1. NiAuF (Cmc2_1, orthorhombic): r²SCAN states at the Fermi level 0.31 per eV per atom
2. Mg5Zr3 (Cmmm, orthorhombic): r²SCAN states at the Fermi level 0.66 per eV per atom
3. ordered Y3SiTe0.5Se1.5 (C2/m, monoclinic): r2SCAN+rVV10 states at the Fermi level 0.29 per eV per atom
4. Ti2VCo (P4/mmm, tetragonal): r²SCAN states at the Fermi level 0.85 per eV per atom
5. YSc2Fe (P4/mmm, tetragonal): r²SCAN states at the Fermi level 1.23 per eV per atom
6. DyRh2B2C (I4/mmm): r²SCAN states at the Fermi level 0.33 per eV per atom
7. Pd3GeBi2 (Cmc21): r²SCAN states at the Fermi level 0.31 per eV per atom
8. BaAg2Ga (P63/mmc): r²SCAN states at the Fermi level 0.52 per eV per atom
9. CeEu3O6 (R-3, rhombohedral): r²SCAN states at the Fermi level 1.13 per eV per atom
10. LaYPdGa (Amm2, orthorhombic): r²SCAN states at the Fermi level 0.67 per eV per atom
11. La2AsSe (R-3m): r2SCAN+rVV10 states at the Fermi level 0.39 per eV per atom
12. Co2Sn3 (R-3c): r²SCAN states at the Fermi level 0.40 per eV per atom